Task: estimate the r²SCAN result for Nb2VSi6 (space group C222).
Answer: ΔHf -0.49 eV/atom

Task: estimate the PBE result for PtCoSi (space group F-43m).
Answer: ΔHf -0.54 eV/atom

Q: What does MACE-MPA-0 (machine-learned potential) give for GaAl3Sb4 (space group I-42m)?
A: The ΔHf is -0.17 eV/atom.

Q: What does PBEsol give for TaSiGe2 (space group P3m1) (remark: doubtful: it includes the strain energy of another functional's geometry)?
A: The ΔHf is 0.58 eV/atom.

Q: What does LDA give for CoPt3Ni4Si8 (space group Pm) (remark: doubtful: it includes the strain energy of another functional's geometry)?
A: The ΔHf is -0.64 eV/atom.

Q: What does r²SCAN give for NbRu3Al2 (space group P-3m1) (remark: doubtful: it includes the strain energy of another functional's geometry)?
A: The ΔHf is -0.72 eV/atom.

Task: estimate the LDA result for HgBe3S2Se2 (space group Pmm2) (remark: doubtful: it includes the strain energy of another functional's geometry).
Answer: ΔHf -0.75 eV/atom

Q: What does PBE give for MgZnO2 (space group Imma) (remark: doubtful: it includes the strain energy of another functional's geometry)?
A: The ΔHf is -1.90 eV/atom.

Task: estimate the PBEsol result for Sc2Ge3Se6 (space group R3m) (remark: doubtful: it includes the strain energy of another functional's geometry).
Answer: ΔHf -0.86 eV/atom

Q: What does vdW-DF-C09 give for Ga8TeSe7 (space group P3m1) (remark: doubtful: it includes the strain energy of another functional's geometry)?
A: The ΔHf is -0.54 eV/atom.

Task: estimate the PET-MAD-S 1.6 (machine-learned potential) result for BTiN2Cl (space group I-4m2).
Answer: ΔHf -1.03 eV/atom

Q: What does PBEsol give for TiNbRu4Al2 (space group P4/mmm)?
A: The ΔHf is -0.70 eV/atom.